Calculations on V2MoO6F4 (P21) with r²SCAN+rVV10 yield a ΔE vs. competing phases of 45 meV/atom. Calculations on Cu2Hg(CN)4 (P1) with r²SCAN+rVV10 yield a ΔE vs. competing phases of 506 meV/atom. Calculations on Co2Mn2OS3 (C2) with r²SCAN yield a ΔE vs. competing phases of 63 meV/atom. With r²SCAN, we obtain for Li3BO3 (R3m) a ΔE vs. competing phases of 32 meV/atom. Calculations on PbHg2CdF6 (P4/nmm) with r²SCAN yield a ΔE vs. competing phases of 23 meV/atom. With r²SCAN+U, we obtain for MnFeO2(OH)2 (Cc) a ΔE vs. competing phases of 20 meV/atom. Calculations on ScCrFeSi2 (Cmme) with r²SCAN yield a ΔE vs. competing phases of 55 meV/atom and a density of states at the Fermi level of 0.40 per eV per atom. Calculations on Ba2SrPb2O7 (Cmc2_1) with r²SCAN yield a ΔE vs. competing phases of 23 meV/atom. Calculations on KNaSO4 (Ama2) with HSE06 yield a ΔE vs. competing phases of 28 meV/atom. Calculations on CsLa2Br4Cl (I4/mcm) with HSE06+D3 yield a ΔE vs. competing phases of 48 meV/atom. With PBE, we obtain for ScGeTe (P4/nmm) a ΔE vs. competing phases of 81 meV/atom. Calculations on Th2Pd2Sn (P4/mbm) with r²SCAN yield a ΔE vs. competing phases of -16 meV/atom.